Compound; Space group; Case; Functional; Remark; Defect concentration giving ΔκL/κL,0 = −10% at 300 K [cm⁻³]
beta-Ga2O3; C2/m; N on O's site, threefold (two tetrahedral Ga neighbors) O site, neutral, 1 unpaired electron, averaged over directions; HSE06 (partly with r²SCAN force constants) + T-matrix and Boltzmann transport; "the same calculation in r2SCAN missed its lab check; leaves out scattering by the defect's spin or reorientation"; 8.9e+20